First-principles data

monoclinic HfO2 (P21/c), N on O's site next to Y on Hf's site, charge +3, spin 1/2, on the O site with 3 Hf at a mean 2.08 Å, about C1 symmetry, nucleus: O with 1 N at 1.34 Å, 2 Hf at 2.20 to 2.49 Å and 1 Y at 2.30 Å, 1.34 Å from the atom with the most spin / DFT-HSE06 / smallest-magnitude principal value of the ¹⁷O hyperfine tensor: 10.6 MHz / intermediate-magnitude principal value of the ¹⁷O hyperfine tensor: 13.1 MHz / ¹⁷O A-tensor eigenvalue of largest magnitude: -78.1 MHz / core contribution to the ¹⁷O Fermi contact term: 22.7 MHz